a Ga vacancy near the interface of Si3N4 on the polar faces of Al0.25Ga0.75N, 0.7 Å into the Al0.25Ga0.75N from interface 1, the metal face, (0001), of Al0.25Ga0.75N against Si3N4, at a site bonded to 4 N by HSE06 (remark: one site in one model; a metastable level; includes a wider rearrangement of the stack; not converged with the cell's size; this method missed its lab check; includes rebonding) => optical (vertical) defect level for charge +3 → +2, referenced to the valence band edge of Al0.25Ga0.75N 2.33 eV, reorganisation energy released in charge state +2 after vertical charge transition from +3 1.23 eV, configuration coordinate displacement ΔQ for the +3/+2 transition 8.4 amu^½ Å
Al vacancy close to the SiO2/Al0.25Ga0.75N interface for the two polar orientations of Al0.25Ga0.75N, 5.9 Å into the Al0.25Ga0.75N from interface 1, the metal face, (0001), of Al0.25Ga0.75N against SiO2, at a site bonded to 4 N by HSE06 (remark: one site in one model; the defect moves or rebonds away from this site; includes a wider rearrangement of the stack; not converged with the cell's size; an unsure charge correction; this method missed its lab check) => optical (vertical) defect level for charge +4 → +3, referenced to the valence band edge of Al0.25Ga0.75N 0.95 eV, reorganisation energy released in charge state +3 after vertical charge transition from +4 0.75 eV, optical (vertical) defect level for charge +3 → +4, referenced to the valence band edge of Al0.25Ga0.75N -0.56 eV, reorganisation energy released in charge state +4 after vertical charge transition from +3 0.76 eV, configuration coordinate displacement ΔQ for the +4/+3 transition 2.0 amu^½ Å